{"compound": "Ni4NbWAl6", "space_group": "C2/m", "method": "HISS", "volume [Å³/atom]": 13.2}
{"compound": "SrPtSe6", "space_group": "P-1", "method": "r²SCAN", "remark": "doubtful", "static dielectric constant": 10.9}
{"compound": "monoclinic SnAg2BaS2Te2", "space_group": "C2, No. 5", "method": "DFT-LDA", "formation energy [eV/atom]": -0.63}
{"compound": "hexagonal AgNaF2", "space_group": "P6_3/mmc, No. 194", "method": "r²SCAN", "mean electron effective mass [m_e]": 0.58}
{"compound": "Ti2PdN", "space_group": "R3m", "method": "GGA-PBEsol", "lowest optical phonon at the zone centre (negative if imaginary) [cm⁻¹]": 81.51, "resistivity from phonons at 300 K (in the basal plane) [μΩ cm]": 32.75, "resistivity from phonons at 300 K (along c) [μΩ cm]": 108.3, "electron-phonon coupling constant λ": 0.518, "electrons' mean free path at 300 K [nm]": 3.416}
{"compound": "monoclinic MgK2GeSe2S2", "space_group": "C2, No. 5", "method": "r²SCAN", "volume [Å³/atom]": 25.6}
{"compound": "cubic Rb3OI", "space_group": "Pm-3m, No. 221", "method": "GGA-PBEsol", "remark": "without LO-TO splitting", "highest zone-center phonon frequency [cm-1]": 160}
{"compound": "monoclinic Pt5Pd", "space_group": "C2/m, No. 12", "method": "HSE", "volume [Å³/atom]": 15.1}